First-principles data

1. δ-MoN [P63mc], neutral Mo vacancy (site 2 of 2), 32-atom cell: vdW-DF-C09 electronic DOS in a window of about ±0.4 eV centered on the Fermi energy 0.445 states/eV per atom